[r2SCAN with spin-orbit coupling] SrBiO2I [I4mm]: electronic band gap Eg at the r²SCAN+SOC level = 2.00 eV
[r2SCAN with spin-orbit coupling] Pb2ZnTe3 [R3m]: electronic band gap Eg at the r²SCAN+SOC level = 0.56 eV
[r2SCAN with spin-orbit coupling] F1 Na3 Te1 [Pm-3m, no. 221]: electronic band gap Eg at the r²SCAN+SOC level = 3.39 eV
[r2SCAN with spin-orbit coupling] vacancy-ordered double perovskite Rb2PtBr6 [Fm-3m]: electronic band gap Eg at the r²SCAN+SOC level = 1.39 eV